Calculated properties

compound & case & method & remark & tantalum 4f7/2 core-electron binding energy shift (ΔCEBE) from the same level in the substrate [eV] \\
\hline
structurally distorted (100)-oriented cubic TaN with a bare surface & surface Ta atom (bonded to 5 N, and to Cl of the adsorbate; 0.7 Å below the adsorbate-free surface's top heavy atom; one of 2 alike) beside intact adsorbed MoOCl4, at a coverage of 0.65/nm² & RPBE ΔSCF on r²SCAN+rVV10 geometries & its lab check passed, but had no case like this; the thin slab distorts; the surface is metastable, as it has a lower form; partly dissociated, with a bond stretched by over 18%; the slab is probably too thin, so it may be 0.4 eV off; at best metastable, as a reacted form is lower & 0.02 \\